Computed values

r²SCAN+rVV10 run on Pt(111)/wz-Al₀.₆₇Sc₀.₃₃N(0001)/Pt(111) heterostructure under short-circuit conditions, 8 cation planes thick, ordered alloy with zigzag chains of the rarer cation, fcc Pt strained to fit the film, abrupt single-domain model, with 1/3 H added for each outermost cation at its top interface, polarized away from the top interface, at the interface that the polarization points away from (remark: not checked against measurements) finished: areal density of contacts from the film's Al to the electrode's Pt = 7.2 per nm², shortest length of contacts from the film's Al to the electrode's Pt = 3.04 Å, mean length of contacts from the film's Al to the electrode's Pt = 3.05 Å